r2SCAN+rVV10 on rescaled r2SCAN geometries run on Ti₂AlN in P6₃/mmc, #194, V_Ti–B complex, B coordinated by 4 Al and 5 Ti, one Al atom displaced from its own site onto the Ti sublattice (remark: not checked against measurements) finished: vacancy trapping energy of interstitial boron neglecting zero-point energy (positive when trapping is favorable) = 0.34 eV, B–vacancy binding energy (relative to interstitial B, positive for attraction, with r2SCAN ZPE correction) = 0.37 eV